Simulation summary

Crystal	Space group	System	Theory	Result
SnGe6Si	Cm	biaxially strained by -1.5% in the (001) plane	PET-OMAD-S (machine-learned potential)	volume 23.3 Å³ per atom
CuAlAsCl	R3m	biaxially strained by -1.2% in the (0001) plane	PBEsol	volume 20.9 Å³ per atom
WC-type NbN	P-6m2	uniaxially strained by +3% along [1-100]	PBE	density of states within about 0.2 eV of the Fermi level 0.115 states/eV per atom; energy relative to the unstrained cell 13.99 meV/atom; uniaxial stress, positive in tension 13.69 GPa
TiNiSi2	P4/mmm	biaxially strained by -1.5% in the (110) plane	PBEsol	lattice constant a 3.766 Å; lattice constant c 3.444 Å; density 5.534 g/cm³; mean distance to the nearest neighbour 2.552 Å; shortest distance from Si to its first shell of neighbours 2.552 Å; longest distance from Si to its first shell of neighbours 2.699 Å